According to DFT (r2SCAN), Cr at the Σ11 (113)[1-10] symmetric tilt grain boundary in fcc Cu (substituting on the most open Cu site, one solute atom per 0.85 nm²) (remark: this method missed its lab check) has a segregation energy from a substitutional site in bulk Cu (negative if bound) of -0.12 eV.